Relaxed structures from a DFT study of a Ga vacancy near the interface of SiO2 on the polar faces of Al0.25Ga0.75N

They can include metastable forms and reference structures, such as a clean host or a free molecule. Learned potentials proposed many of the starting structures, and made any amorphous part.

A periodic cell (Al40Ga117H12N150O146Si66, charge +3), relaxed in HSE06:
531
Lattice="11.0371 11.4701 0 -11.9201 11.4701 0 0.8757 -0.6175 24.9292" pbc="T T T"
N -2.975 7.163 0.491
N -9.161 8.823 0.457
N 2.307 8.827 0.451
N -3.418 18.631 0.499
N -6.843 11.052 0.593
N 4.647 11.053 0.614
N -2.068 4.143 0.703
N 3.295 5.706 0.717
N 0.169 6.434 0.715
N -6.045 7.918 0.695
N 5.417 7.92 0.684
N -2.493 15.602 0.691
N -5.688 16.343 0.742
N 2.87 17.17 0.728
N -0.257 17.898 0.714
N 5.811 16.342 0.759
N 1.039 3.385 0.859
N -0.712 9.55 0.853
N -3.684 10.308 0.858
N 7.791 10.318 0.876
N -10.025 11.878 0.882
N 1.46 11.872 0.882
N -1.535 12.59 0.937
N 6.79 13.346 0.914
N -4.686 13.363 0.875
N 0.611 14.851 0.859
N -1.155 21.033 0.866
N -1.1 1.117 0.961
N 3.71 14.147 0.968
N -7.784 14.155 0.955
Ga -1.177 7.7 1.232
Ga 7.186 8.525 1.243
Ga -7.363 9.289 1.211
Ga 4.086 9.294 1.218
Ga -3.897 16.826 1.156
Ga -1.588 19.179 1.153
Ga -0.318 4.693 1.343
Ga -3.439 5.398 1.252
Ga 1.925 7.026 1.269
Ga -4.245 8.496 1.303
Al -10.4 10.06 1.265
Al 1.063 10.052 1.282
Ga -5.115 11.538 1.345
Ga -8.159 12.306 1.305
Ga 3.319 12.302 1.324
Ga -0.743 16.148 1.329
Ga 1.512 18.492 1.256
Ga -2.459 2.386 1.418
Ga 2.791 3.969 1.424
Al 5.012 6.16 1.366
Al -1.979 10.839 1.433
Ga 6.358 11.534 1.401
Ga -2.896 13.835 1.402
Ga 2.368 15.426 1.427
Al 4.598 17.629 1.376
Al 0.604 1.648 1.459
Al 9.487 10.85 1.462
Al 0.167 13.108 1.454
Ga -6.011 14.619 1.494
Ga 5.48 14.628 1.518
N -3.431 5.443 3.248
N -1.196 7.715 3.216
N -7.353 9.221 3.222
N 4.109 9.226 3.208
N 1.111 9.978 3.206
N -3.878 16.89 3.238
N -1.621 19.189 3.224
N 0.681 21.447 3.199
N 0.637 1.637 3.327
N -0.302 4.687 3.292
N 5.011 6.197 3.26
N 1.982 7.01 3.263
N -4.305 8.478 3.257
N 7.154 8.461 3.251
N -2.024 10.789 3.31
N -5.133 11.554 3.303
N -8.177 12.319 3.285
N 3.308 12.312 3.303
N 0.2 13.11 3.323
N -0.735 16.156 3.289
N 4.584 17.678 3.281
N 1.55 18.477 3.258
N 2.814 3.993 3.362
N 9.441 10.772 3.357
N 6.371 11.505 3.382
N -2.935 13.869 3.355
N 8.541 13.867 3.368
N -6.001 14.667 3.412
N 5.488 14.654 3.435
N 2.384 15.457 3.366
Ga -3.406 18.675 3.483
Ga -0.236 17.933 3.836
Ga -1.1 20.988 3.833
Ga 1.036 3.44 3.941
Ga -2.077 4.21 3.926
Al 3.265 5.748 3.915
Ga 0.173 6.481 3.873
Ga -2.953 7.217 3.892
Al -6.035 7.98 3.861
Al 5.387 7.966 3.902
Al 2.393 8.755 3.893
Ga -0.686 9.493 3.856
Ga -3.806 10.265 3.906
Ga -6.889 11.014 3.91
Ga 4.576 10.992 3.937
Ga -9.95 11.804 3.86
Ga 1.523 11.787 3.872
Ga -1.577 12.578 3.912
Ga 9.895 12.603 3.918
Ga -7.798 14.122 3.929
Ga 0.614 14.892 3.941
Ga -2.503 15.659 3.894
Al -5.619 16.439 3.893
Al 5.898 16.434 3.921
Al 2.849 17.206 3.899
Al 1.972 20.226 3.87
Ga 7.677 10.198 3.954
Ga -4.704 13.332 3.955
Ga 6.786 13.322 3.987
Ga 3.697 14.11 3.952
N 5.29 8.002 5.718
N 3.227 5.74 5.823
N -2.946 7.247 5.849
N -6.046 8.02 5.778
N 2.376 8.758 5.827
N -0.707 9.518 5.808
N -9.961 11.832 5.814
N 1.503 11.818 5.824
N -5.612 16.446 5.802
N 5.903 16.428 5.82
N 2.823 17.213 5.805
N -0.223 17.924 5.832
N 1.988 20.21 5.808
N -1.086 21.021 5.796
N 0.997 3.448 5.875
N -2.03 4.211 5.878
N 0.188 6.455 5.853
N -3.849 10.313 5.869
N -6.869 11.01 5.882
N 4.605 10.995 5.911
N -1.583 12.582 5.855
N 9.895 12.598 5.861
N -4.723 13.318 5.901
N 6.775 13.259 5.925
N -7.813 14.119 5.875
N 3.686 14.11 5.896
N 0.562 14.925 5.876
N -2.465 15.708 5.858
N 7.681 10.152 6.048
Ga 2.778 3.967 6.446
Al 1.931 6.991 6.409
Al 4.156 9.219 6.433
Ga 1.046 10.042 6.447
Ga -2.042 10.774 6.44
Ga -2.923 13.811 6.448
Al 1.572 18.448 6.417
Ga 0.646 1.647 6.473
Al -0.289 4.706 6.451
Ga -3.385 5.469 6.517
Ga 5.009 6.329 6.472
Ga -1.168 7.748 6.456
Ga -4.286 8.509 6.493
Al -7.3 9.255 6.45
Ga -10.323 10.078 6.461
Ga 9.566 10.844 6.49
Al 6.285 11.544 6.541
Al -5.145 11.552 6.479
Ga -8.199 12.315 6.477
Ga 3.259 12.305 6.485
Ga 0.191 13.095 6.469
Ga 8.548 13.88 6.466
Ga -6.062 14.621 6.48
Ga 5.469 14.646 6.488
Ga 2.36 15.423 6.455
Al -0.711 16.166 6.46
Ga 4.603 17.712 6.5
Ga -3.946 16.583 6.605
Ga -1.233 19.335 6.554
N 7.805 8.887 6.659
N 7.639 8.794 7.895
N -0.284 4.679 8.338
N 1.935 6.978 8.325
N -0.725 16.157 8.334
N 1.514 18.444 8.31
N 0.684 1.599 8.416
N 2.82 3.92 8.385
N -1.196 7.787 8.406
N -7.284 9.243 8.364
N 4.172 9.245 8.388
N -10.377 10.11 8.421
N 1.049 10.125 8.422
N -2.04 10.786 8.376
N 9.527 10.834 8.396
N -5.152 11.596 8.375
N 6.295 11.627 8.412
N -8.228 12.369 8.429
N 3.231 12.365 8.44
N 0.211 13.065 8.414
N -2.938 13.879 8.363
N 8.547 13.869 8.383
N -6.044 14.728 8.434
N 5.428 14.719 8.441
N 2.375 15.403 8.39
N -3.887 16.936 8.445
N -1.561 19.262 8.393
N -3.434 5.457 8.47
N -6.406 6.259 8.495
N 5.066 6.272 8.513
N -4.334 8.495 8.459
Ga 0.114 6.477 8.942
Ga 2.319 8.79 8.915
Al -7.796 14.155 8.944
Al 3.682 14.158 8.943
Ga 1.972 20.238 8.933
Ga -1.122 1.175 8.998
Ga 1.041 3.411 9.043
Ga -2.053 4.19 9.021
Ga 3.235 5.668 9.024
Ga -3.814 10.294 9
Ga 7.722 10.486 8.977
Ga -6.904 11.053 9.03
Ga -1.602 12.575 8.973
Ga -4.709 13.389 9.021
Ga 6.768 13.439 9.039
Ga 0.611 14.863 9.042
Ga -2.459 15.624 9.034
Ga 2.859 17.161 9.042
Ga -0.252 17.916 8.966
Ga -3.325 18.711 8.979
Ga -2.957 7.254 9.106
Ga -0.715 9.554 9.083
Ga 4.538 11.062 9.062
Al -9.933 11.864 9.066
Al 1.515 11.86 9.059
Al 5.889 16.441 9.139
Ga -1.084 21.07 9.13
Al -6.039 8.019 9.152
Al -5.629 16.438 9.169
Al 5.026 7.922 9.332
N -7.825 14.215 10.774
N 3.648 14.217 10.775
N -2.039 4.116 10.927
N 0.156 6.502 10.863
N 2.357 8.708 10.858
N -3.779 10.307 10.913
N 7.694 10.302 10.857
N -1.623 12.605 10.868
N 9.863 12.601 10.888
N -2.485 15.6 10.923
N -0.28 17.985 10.869
N -3.425 18.756 10.895
N 1.925 20.169 10.86
N 0.996 3.321 10.986
N 3.203 5.747 11.008
N -2.94 7.256 11.045
N -6.943 11.037 11.014
N 4.519 11.042 11.034
N -9.913 11.876 11.009
N 1.554 11.881 11.008
N -4.664 13.402 10.964
N 6.815 13.406 10.98
N 0.547 14.8 10.981
N 2.763 17.208 11.017
N -6.129 8.091 11.139
N -0.658 9.599 11.079
N -5.609 16.419 11.106
N 5.877 16.416 11.098
N -1.074 21.072 11.095
Al 1.866 6.972 11.196
N 5.301 8.092 11.183
Al 1.446 18.441 11.219
Ga -0.281 4.688 11.53
Ga -5.119 11.59 11.515
Ga 6.342 11.607 11.504
Ga -8.1 12.491 11.526
Ga 3.361 12.507 11.539
Al -2.899 13.85 11.546
Ga -0.715 16.158 11.542
Al 0.558 1.552 11.57
Ga 7.206 8.568 11.629
Ga -10.266 10.075 11.628
Ga 1.156 10.078 11.58
Ga -2.05 10.852 11.563
Ga 9.438 10.852 11.577
Al 0.102 13.026 11.559
Al 8.585 13.86 11.563
Ga -6.098 14.551 11.59
Ga 5.375 14.575 11.588
Ga -3.762 16.907 11.627
Ga 2.748 3.9 11.651
Ga -3.313 5.422 11.666
Ga -1.149 7.752 11.748
Ga -4.254 8.557 11.682
Al -7.521 9.346 11.655
Al 3.897 9.39 11.723
Ga 2.311 15.378 11.652
Ga -1.609 19.231 11.696
Ga 4.541 17.702 11.806
Ga 4.952 6.189 11.855
O -6.869 13.458 13.026
O 4.604 13.451 13.025
O -8.834 9.76 13.107
O 2.663 9.755 13.127
O 0.236 0.932 13.17
H 2.832 3.828 13.172
O -0.222 12.421 13.162
O -2.608 13.627 13.229
O 8.875 13.597 13.245
H 2.352 15.255 13.173
H -1.574 19.304 13.225
O -0.091 5.159 13.26
H -0.926 7.865 13.264
O -4.988 11.422 13.282
O 6.503 11.387 13.257
O -0.522 16.676 13.256
O -3.2 16.835 13.325
O -2.775 5.246 13.37
O -3.955 8.939 13.443
O 7.536 8.918 13.385
O 4.532 17.526 13.624
O 4.967 6.038 13.659
O 9.084 11.032 13.678
O -2.409 11.063 13.71
Si -1.633 12.572 13.948
Si -3.995 10.427 14.036
Si 7.496 10.397 14.011
Si 9.861 12.552 13.954
Si -1.394 5.235 14.195
Si -1.833 16.76 14.181
O 3.243 7.689 14.609
Si -6.734 13.749 14.646
Si 4.741 13.739 14.646
O 2.814 19.174 14.594
Si -8.499 9.282 14.69
Si 2.991 9.272 14.706
O -5.556 14.887 14.757
O 5.921 14.872 14.763
O 4.395 10.015 14.913
O -7.115 10.058 14.904
Si 4.104 6.357 14.989
Si 3.683 17.838 14.959
O -8.208 14.194 15.135
O 3.27 14.185 15.145
O -1.316 3.984 15.206
O -1.395 6.543 15.177
O -1.777 15.491 15.17
O 2.549 16.701 15.223
O -1.832 18.049 15.185
O 2.969 5.224 15.25
O -0.854 1.443 15.486
O -4.582 10.485 15.549
O 6.92 10.46 15.525
O 5.154 12.464 15.53
O -1.306 12.955 15.474
O -6.33 12.489 15.551
O 1.144 3.217 15.695
O 0.693 14.73 15.658
Si 2.67 3.741 15.837
O -9.617 9.537 15.823
O 1.883 9.547 15.838
Si 5.375 10.902 15.848
Si 2.229 15.227 15.817
O -3.743 5.587 15.874
Si -6.128 10.921 15.853
O -4.178 17.065 15.861
Si -0.422 2.94 16.017
Si -0.871 14.453 15.987
Si 6.659 15.548 16.057
Si -4.816 15.556 16.052
O -6.461 6.596 16.327
O 5.004 6.594 16.349
Si -2.55 6.66 16.286
Si -2.994 18.141 16.292
O -2.848 8.257 16.517
O 8.616 8.264 16.53
O -0.564 9.641 16.643
O -3.8 14.496 16.72
O 7.673 14.488 16.73
O -1.018 21.113 16.657
O -6.017 15.755 17.122
O 5.454 15.751 17.121
Si 0.954 9.386 17.179
Si 0.507 20.852 17.175
Si -2.012 9.382 17.348
O -6.611 10.572 17.342
O 4.908 10.566 17.344
O 2.964 3.778 17.399
Si 9.455 9.387 17.364
O 2.498 15.265 17.384
O -1.321 14.563 17.547
O -0.883 3.047 17.572
O -2.874 10.733 17.614
O 8.591 10.735 17.636
Si 5.561 5.767 17.671
O -2.041 6.164 17.739
Si 5.121 17.242 17.654
O -2.483 17.636 17.74
O 1.071 7.927 17.916
O 0.625 19.393 17.915
Si -2.439 2.965 18.072
Si -2.871 14.441 18.057
O -10.064 10.523 18.246
O 1.413 10.53 18.248
O -4.585 6.276 18.48
O 6.897 6.275 18.485
O 4.369 5.623 18.737
Si 2.67 16.073 18.75
O 3.92 17.105 18.714
Si 3.111 4.598 18.761
O -1.605 8.913 18.846
O -3.047 13.055 18.838
Si -3.079 5.772 18.919
Si -6.554 11.01 18.899
Si 4.926 11.001 18.904
Si -3.454 11.506 18.938
O 8.405 13.057 18.864
Si -3.518 17.238 18.92
O -2.06 20.38 18.861
O 1.807 5.529 18.982
Si 8.015 11.506 18.965
O 1.367 16.999 18.998
O -2.93 4.16 19.063
O -5.026 11.396 19.149
O 4.038 12.346 19.106
O -7.439 12.355 19.116
O -3.369 15.626 19.06
O 6.448 11.38 19.189
Si 1.367 7.055 19.279
Si 0.931 18.528 19.279
O 3.376 3.419 19.819
O -7.032 9.725 19.785
O 4.435 9.716 19.781
Si -10.242 11.083 19.771
Si 1.234 11.087 19.774
O 2.95 14.887 19.797
O 2.095 1.161 19.974
O 2.594 7.794 20.022
O 1.661 12.632 19.982
O 2.157 19.274 20.017
Si -8.345 13.312 20.078
Si 3.144 13.311 20.073
Si -1.538 9.841 20.182
Si 9.939 9.84 20.194
O 11.191 10.846 20.209
O -0.294 10.859 20.206
O -2.597 6.489 20.278
O 0.078 6.892 20.266
O -2.825 10.794 20.252
O 8.659 10.8 20.274
O -3.032 17.951 20.282
O -0.358 18.374 20.273
Si -8.21 9.098 20.709
Si 3.259 9.091 20.712
O 2.137 10.247 20.815
O -9.332 10.254 20.816
Si -1.316 7.123 21.042
Si -1.756 18.596 21.04
O -1.472 8.713 21.319
O -1.923 20.182 21.332
O -7.585 13.348 21.502
O 3.91 13.35 21.494
O -6.113 11.213 22.089
O 5.368 11.215 22.102
O -7.837 8.653 22.237
O 3.64 8.653 22.239
O -1.388 6.454 22.551
Si -6.671 12.62 22.586
Si 4.813 12.627 22.593
O -1.831 17.928 22.554
O 5.362 4.198 23.224
O -5.332 8.627 23.178
O 6.158 8.64 23.181
O 4.939 15.668 23.23
O 0.008 4.271 23.308
O 2.762 4.692 23.347
O 1.562 7.307 23.264
O -0.432 15.753 23.296
O 1.128 18.771 23.276
O -1.269 1.903 23.416
O -2.684 4.097 23.407
O -4.076 6.241 23.408
O -5.481 13.403 23.371
O -1.7 13.376 23.383
O 5.998 13.403 23.391
O -3.125 15.577 23.439
O 2.339 16.148 23.358
O -4.521 17.72 23.401
O 1.559 0.863 23.536
O 4.678 6.608 23.544
Si 2.707 8.372 23.55
Ga -5.439 10.367 23.516
Ga 6.041 10.381 23.536
O 1.123 12.345 23.54
O -2.75 8.314 23.591
O 8.732 8.318 23.628
O -1.126 10.328 23.65
O -3.698 10.898 23.597
O 7.787 10.906 23.6
O 4.239 18.078 23.56
Si 2.281 19.835 23.552
Ga 1.202 5.565 23.68
Si -2.518 6.728 23.676
O -9.455 9.844 23.715
O 2.02 9.856 23.694
O 10.361 10.325 23.673
O -7.775 12.105 23.74
O 3.703 12.116 23.743
Ga -4.904 15.168 23.705
Ga 6.594 15.172 23.726
Ga 0.786 17.023 23.664
Si -2.966 18.2 23.666
Si -1.258 3.451 23.812
Si 4.209 5.072 23.842
Si -5.318 7.224 23.845
Si 6.146 7.231 23.832
Si -1.688 14.915 23.794
Ga -0.186 0.579 23.893
Ga -0.624 12.042 23.873
Si 3.788 16.536 23.85
Si -2.601 9.838 24.015
Si 8.88 9.853 24.026
Si -9.184 11.402 24.049
Si 2.297 11.405 24.049
H 1.941 2.751 24.764
H 0.112 9.03 24.762
H -3.846 12.711 24.78
H 7.622 12.683 24.819
H 1.518 14.207 24.765
H -0.346 20.553 24.779
H -6.816 13.574 24.871
H 4.692 13.559 24.885
